First-principles data

Formula, Symmetry, System, Theory, Energy of formation [eV]
Nb3Mo5CN7, Pm, "neutral C-on-N antisite (site 3 of 7), 32-atom cell, from the pure elements", DFT-PBEsol, 1.07
Al3Ga2InP6, "P3m1, #156", "neutral Al vacancy (VAl) (site 3 of 3), 48-atom supercell, elemental reference states", DFT-PBEsol, 4.53